PET-OMat-S (machine-learned potential) run on AcLa (P4/mmm) (remark: doubtful: the cell and its end members may not have kept one structure) finished: ΔH_mix from the Fm3̄m end members Ac and La = 11.96 meV per atom